Simulation summary

PBE+D3 run on InB₃N₂P₂ in No. 11 (remark: doubtful: it includes the strain energy of another functional's geometry) finished: formation energy = 0.02 eV per atom
PBEsol run on NiIr₁₁ in No. 187 finished: formation energy = 0.08 eV per atom
LDA run on ordered Hf₀.₂₅Zr₀.₇₅Se₂ in No. 215 finished: formation energy = -1.15 eV per atom
PBEsol run on rock-salt lead selenide finished: formation energy = -0.54 eV per atom; vs experiment: formation enthalpy -24.6 kcal/mol (298 K)
LDA run on MnCoNi2B2 in Fmm2 (remark: doubtful: it includes the strain energy of another functional's geometry) finished: formation energy = -0.30 eV per atom
r2SCAN+rVV10 run on H4AlNF4 in I4/mcm (remark: doubtful: it includes the strain energy of another functional's geometry) finished: formation energy = -2.17 eV per atom
rVV10 run on germanium telluride (GeTe) in No. 62 finished: formation energy = -0.11 eV per atom; vs experiment: GeTe (R3m): formation enthalpy -7.8 kcal/mol, or -0.169 eV/atom (298 K)
PET-MAD-S 1.6 (machine-learned potential) run on Ge₂Bi₂S₅ in No. 8 finished: formation energy = -0.31 eV per atom
MACE-MPA-0 (machine-learned potential) run on ordered Mg₀.₁Cd₀.₁Zn₀.₈O in No. 156 finished: formation energy = -1.63 eV per atom
PBE run on Ga7P4Sb3 in Cm, Cm order with 52% unlike pairs finished: formation energy = -0.25 eV per atom
PBE run on GaAl₂P₂As in No. 156 finished: formation energy = -0.52 eV per atom
PET-OMat-S (machine-learned potential) run on C2GeSi in C2/m finished: formation energy = 0.70 eV per atom